low-density a-InGaZnO4 (ρ = 4.75 g/cm³), O atom (bonded to 1 In and 2 Ga; 3.36 Å from the defect) at an O vacancy (charge +2; the missing O was bonded to 2 In and 1 Ga; nearest metals Ga at 1.7 Å, In at 2.5 Å, In at 2.7 Å, Zn at 3.1 Å and In at 3.4 Å) by DFT-r2SCAN (remark: such values missed their lab check; a learned potential made the glass) → ¹⁷O NMR quadrupolar coupling parameter C_Q 5.20 MHz, EFG asymmetry parameter η 0.52